orthorhombic RuCrB4 (Pmma) (gap: HSE06, wavelength: 248, period: 100, width: 30, height: 150) was studied in r2SCAN, with independent particles, where its film's refractive index n at 248 nm equals 2.33 and its film's extinction coefficient k at 248 nm equals 2.75.